At the r²SCAN+rVV10 level, KSrAs in Pnma shows a mean Bader basin volume (K) of 23.9 Å³, a mean Bader basin volume (Sr) of 22.7 Å³ and a mean Bader basin volume (As) of 53.5 Å³.
According to DFT-r2SCAN, La2Zn3In5 in #72 has a mean Bader basin volume (La) of 25.5 Å³, a mean Bader basin volume (Zn) of 19.5 Å³ and a mean Bader basin volume (In) of 25.7 Å³.
At the DFT-r2SCAN level, Sc5Ni2 in #15 shows a mean Bader basin volume (Sc) of 15.2 Å³ and a mean Bader basin volume (Ni) of 32.4 Å³.
At the r²SCAN+rVV10 level, KEu2I5 in #14 shows a mean Bader basin volume (K) of 23.3 Å³, a mean Bader basin volume (Eu) of 22.2 Å³ and a mean Bader basin volume (I) of 48.0 Å³.
At the r²SCAN+U level, V9O22 in #1 shows a mean Bader basin volume (V) of 6.9 Å³ and a mean Bader basin volume (O) of 13.4 Å³.
At the DFT-r2SCAN level, CaAuIn2 in #63 shows a mean Bader basin volume (Ca) of 14.8 Å³, a mean Bader basin volume (Au) of 28.7 Å³ and a mean Bader basin volume (In) of 25.5 Å³.
According to r²SCAN+rVV10, Sr2CeHfAs4 in #10 has a mean Bader basin volume (Sr) of 19.4 Å³, a mean Bader basin volume (Ce) of 20.1 Å³, a mean Bader basin volume (Hf) of 15.1 Å³ and a mean Bader basin volume (As) of 34.1 Å³.
According to DFT-r2SCAN, MgNb4O10 in #1 has a mean Bader basin volume (Mg) of 4.6 Å³, a mean Bader basin volume (Nb) of 9.7 Å³ and a mean Bader basin volume (O) of 13.4 Å³.
According to r²SCAN+rVV10, Tl4Ag6S5 in #157 has a mean Bader basin volume (Tl) of 29.3 Å³, a mean Bader basin volume (Ag) of 21.3 Å³ and a mean Bader basin volume (S) of 24.4 Å³.
At the DFT-r2SCAN level, Sr3Mg3Zn8 in #71 shows a mean Bader basin volume (Sr) of 19.7 Å³, a mean Bader basin volume (Mg) of 13.0 Å³ and a mean Bader basin volume (Zn) of 26.0 Å³.
At the DFT-r2SCAN level, BaAg8Zn4 in #139 shows a mean Bader basin volume (Ba) of 24.2 Å³, a mean Bader basin volume (Ag) of 19.5 Å³ and a mean Bader basin volume (Zn) of 14.8 Å³.
According to DFT-r2SCAN, Ta2Mn3Fe in P63/mmc has a mean Bader basin volume (Ta) of 15.4 Å³, a mean Bader basin volume (Mn) of 12.5 Å³ and a mean Bader basin volume (Fe) of 13.1 Å³.
According to r²SCAN+U+rVV10, K2MoCl6 in C2/m has a mean Bader basin volume (K) of 21.3 Å³, a mean Bader basin volume (Mo) of 12.2 Å³ and a mean Bader basin volume (Cl) of 29.8 Å³.
According to DFT-r2SCAN, Pt4AlSi3 in #6 has a mean Bader basin volume (Pt) of 21.1 Å³, a mean Bader basin volume (Al) of 5.2 Å³ and a mean Bader basin volume (Si) of 10.5 Å³.
According to DFT-r2SCAN, TaMnFe4 in #216 has a mean Bader basin volume (Ta) of 15.3 Å³, a mean Bader basin volume (Mn) of 12.4 Å³ and a mean Bader basin volume (Fe) of 12.6 Å³.
According to r²SCAN+rVV10, SnAsSe4 in C2/m has a mean Bader basin volume (Sn) of 16.3 Å³, a mean Bader basin volume (As) of 16.3 Å³ and a mean Bader basin volume (Se) of 28.9 Å³.